intermetallic Hf4NiZn (space group Cmmm); BLYP; mean density of states in a window of roughly ±0.2 eV centred on E_F 0.557 states/eV per atom